DFT results

Calculations on Ru growth on Ru(0001) by thermal ALD with sequential pulses of Ru(η6-ethylbenzene)(η4-1,3-cyclohexadiene) and H2 (doses: 10 Pa for 2 s then 100 Pa for 10 s, with 5 s purges, PhEt: ethylbenzene, chd: 1,3-cyclohexadiene) with a mean-field microkinetic model on RPBE//rev-vdW-DF2 (worse than guessing on published processes) (remark: this model missed its lab check; the model has no sink for the precursor's carbon, so any that stays limits growth; no growth of Ru; that may be false, as this functional puts deposition too far uphill) yield a net GPC (Ru, 100 °C) of 0.00 atoms/nm², a net GPC (Ru, 200 °C) of 0.00 atoms/nm², a net GPC (Ru, 300 °C) of 0.00 atoms/nm² and a net GPC (Ru, 400 °C) of 0.00 atoms/nm².